DFT results

- a Si dangling bond (backed by three O) with added O near the interface of SiO2 on the polar faces of 4H-SiC, 4.6 Å into the amorphous SiO2 from interface 1, the Si face, (0001), of 4H-SiC against SiO2: HSE (remark: one site in one model; the passivant also bonds to other atoms) spin-only total magnetic moment of the supercell, charge state -1 0.00 Bohr magnetons, minimum bond length at the O atom (O–Si bond), charge state -1 1.61 Å, IAO atomic charge of O for the defect in charge state -1 -0.92 e
- Mg and Sn co-doped wurtzite GaN (8.33% and 8.33% of cation sites, respectively), zero pressure, one Ga40Mg4Sn4N48 SQS: GGA-PBEsol (remark: not checked against measurements) unit-cell parameter a 3.224 Å, unit-cell dimension along the c axis 5.233 Å
- gaseous SiMe2Et⁻, singlet, anion of: ethyldimethylsilicon: ωB97X-D3(BJ) zero-point energy 3.731 eV
- NiAl (Pm-3m), free-standing wire, 0.91 nm across and running along [100],, wire stoichiometry Al8Ni8, 16 atoms in the 1D unit cell: r²SCAN (remark: magnetic here, unlike the bulk, perhaps spuriously; functionals differ widely on its moments) density of states at the Fermi level 0.519 states/(eV atom)
- perovskite SrTiO3/SrHfO3 (111) superlattice, 2 and 2 cation planes in turn, stress-free, space group Pc, pseudocubic axes a ≤ b ≤ c: LDA (remark: the same calculation in PBEsol on the r2SCAN+rVV10 structure missed its lab check) ε_∞,aa 5.27, ε_∞ (E ∥ b) 5.29, high-frequency relative permittivity parallel to the c axis 5.29
- gas-phase negative ion formation via e⁻ + ReI2 → ReI + I⁻: ωB97M-V//ωB97X-D3(BJ) (remark: not checked against measurements; a ground state's spin is unsure) 0 K thermochemical limit for the reaction 0.43 eV
- isolated system of one neutral chlorine atom and one neutral tin atom, lowest state found, referenced to the free atoms: scalar-relativistic Hartree-Fock (remark: not checked against measurements) pair interaction energy at an interatomic distance of 2 Å -1.061 eV, pair interaction energy at an interatomic distance of 2.2 Å -2.376 eV
- Al8Mo3 (C2/m), Mo-rich by 0.2 at.%, β = 101°: RPBE + dilute-defect thermodynamics (remark: the same calculation in r2SCAN missed its lab check on diffusion in compounds; a lower path may exist) E_a,eff(V_Mo, ∥b, 300 °C), formation + migration 6.24 eV, total effective activation energy Q_b for diffusion parallel to the b axis by the Al antisite/vacancy defect pair at 300 °C, sum of formation and migration terms 9.66 eV, total effective activation energy Q_b for diffusion parallel to the b axis by the Mo antisite/vacancy defect pair at 300 °C, sum of formation and migration terms 2.03 eV, Q_2V,eff (∥ b, 300 °C), E_f,2V + E_m,2V 6.46 eV, apparent activation energy for b-axis diffusion at 300 °C, Mo interstitial mechanism, formation plus migration 4.59 eV